DFT-PBE predicts that a Se dopant on an I site in Ca2PI (R-3m) (14.3% Se doping) (remark: doubtful) has a total spin moment per cell of 0.291 Bohr magnetons and a largest local magnetic moment (spin contribution) of 0.017 Bohr magnetons.
PBE+D3(BJ) predicts that a Te dopant on a Br site in Cs2ClBr (P4/mmm) ((001)-oriented, in-plane biaxial strain of +1.2%, 1 of 8 sites doped) has a total spin moment per cell of 1 Bohr magnetons and a largest local magnetic moment (spin contribution) of 0.407 Bohr magnetons.
DFT-r2SCAN gives P substituting for O (4-fold site) in Na2Cu2TeO6 (C2/m) (1 in 24) a total spin moment per cell of 1 Bohr magnetons and a largest local magnetic moment (spin contribution) of 0.650 Bohr magnetons.
DFT-r2SCAN gives a B dopant on a C site (site 2 of 6) in HfSi5C6 (Pm) (substituted fraction x = 1/12) (remark: doubtful) a total spin moment per cell of 0.343 Bohr magnetons and a largest local magnetic moment (spin contribution) of 0.066 Bohr magnetons.
DFT-HSE06 predicts that a Sb dopant on a W site in WMoS2Se2 (P-6m2) (25% Sb doping) (remark: doubtful) has a total spin moment per cell of 0.500 Bohr magnetons and a largest local magnetic moment (spin contribution) of 0.091 Bohr magnetons.
HSEsol gives a S dopant on a Br site in a sheet of MoAsBr (substituted fraction x = 1/12) (remark: doubtful) a total spin moment per cell of 1 Bohr magnetons.
DFT-PBEsol gives the neutral Hg vacancy (site 1 of 2) in Hg4GaVO8 (F222) (supercell of 28 atoms) a total spin moment per cell of 0.026 Bohr magnetons and a largest local magnetic moment (spin contribution) of 0.099 Bohr magnetons.
DFT (LDA) gives a neutral Cr self-interstitial in AuCrV2O7 (C2) (supercell of 33 atoms) a total spin moment per cell of 15 Bohr magnetons and a largest local magnetic moment (spin contribution) of 2.890 Bohr magnetons.
HSEsol gives an In dopant on a Cd site (site 2 of 3) in Mg3Cd3SeTe5 (P3m1) (11.1% In doping) (remark: doubtful) a total spin moment per cell of 0.500 Bohr magnetons and a largest local magnetic moment (spin contribution) of 0.130 Bohr magnetons.
DFT (LDA) gives a Cl dopant on a S site (site 2 of 3) in WMoS3Se (P3m1) (16.7% Cl doping) (remark: doubtful) a total spin moment per cell of 0.000 Bohr magnetons and a largest local magnetic moment (spin contribution) of 0.000 Bohr magnetons.
rVV10 predicts that the neutral Cr vacancy in rhombohedral CrCl3 (R-3) (supercell of 32 atoms) (remark: doubtful) has a total spin moment per cell of 0.397 Bohr magnetons and a largest local magnetic moment (spin contribution) of 2.546 Bohr magnetons.
PBE+D3(BJ) gives the neutral N vacancy (site 4 of 4) in α-Ge3N4 (supercell of 28 atoms) (remark: doubtful: the moment doesn't fit the electron count, so bands are partly filled on this k-mesh) a total spin moment per cell of 0.556 Bohr magnetons and a largest local magnetic moment (spin contribution) of 0.122 Bohr magnetons.
DFT (LDA) gives a Si dopant on a N site in NiN2O6 (Pa-3) (substituted fraction x = 1/8) a total spin moment per cell of 7 Bohr magnetons and a largest local magnetic moment (spin contribution) of 1.523 Bohr magnetons.
DFT-r2SCAN gives a Hg dopant on an In site in MgInAlO4 (Imma) (substituted fraction x = 1/4) a total spin moment per cell of 0.999 Bohr magnetons and a largest local magnetic moment (spin contribution) of 0.169 Bohr magnetons.
DFT (LDA) predicts that a neutral Mo vacancy in W3MoS8 (P-6m2) (48-atom cell) (remark: doubtful: the moment doesn't fit the electron count, so bands are partly filled on this k-mesh) has a total spin moment per cell of 1.357 Bohr magnetons and a largest local magnetic moment (spin contribution) of 0.301 Bohr magnetons.
DFT-PBE gives an O dopant on a N site (site 1 of 4) in Ge3Si3N8 (C2) (6.25% O doping) (remark: doubtful) a total spin moment per cell of 1 Bohr magnetons.
r²SCAN+rVV10 gives neutral F at an interstitial site in α-CsCl (Pm-3m) (supercell of 32 atoms) a total spin moment per cell of 1 Bohr magnetons and a largest local magnetic moment (spin contribution) of 0.408 Bohr magnetons.
HSEsol gives an Au dopant on a Cd site (site 7 of 8) in Cd8SSe4Te3 (P3m1) (12.5% Au doping) (remark: doubtful) a total spin moment per cell of 0.252 Bohr magnetons and a largest local magnetic moment (spin contribution) of 0.072 Bohr magnetons.
DFT-PBE predicts that a neutral O self-interstitial in antiperovskite Na3OCl (supercell of 40 atoms) has a total spin moment per cell of 1.999 Bohr magnetons and a largest local magnetic moment (spin contribution) of 1.051 Bohr magnetons.
DFT (LDA) gives a Te dopant on a Br site in BiBr3 (P-31m) (8.33% Te doping) a total spin moment per cell of 1 Bohr magnetons and a largest local magnetic moment (spin contribution) of 0.677 Bohr magnetons.
DFT-r2SCAN predicts that F substituting for O (site 1 of 9) in La5YO9 (Cm) (1 in 18) has a total spin moment per cell of 1 Bohr magnetons and a largest local magnetic moment (spin contribution) of 0.034 Bohr magnetons.
DFT-r2SCAN gives a N dopant on an O site in ThHf2O6 (P-31m) (2.78% N doping) a total spin moment per cell of 1 Bohr magnetons and a largest local magnetic moment (spin contribution) of 0.657 Bohr magnetons.
vdW-DF-C09 predicts that the neutral W vacancy (next to 3 Se and 3 Te) in W2Mo2SeTe7 (P3m1) (supercell of 36 atoms) (remark: doubtful: the moment doesn't fit the electron count, so bands are partly filled on this k-mesh) has a total spin moment per cell of 0.866 Bohr magnetons and a largest local magnetic moment (spin contribution) of 0.178 Bohr magnetons.
r²SCAN+rVV10 gives a N dopant on an O site (site 3 of 3) in HfSn3O8 (C222) (12.5% N doping) a total spin moment per cell of 1 Bohr magnetons and a largest local magnetic moment (spin contribution) of 0.628 Bohr magnetons.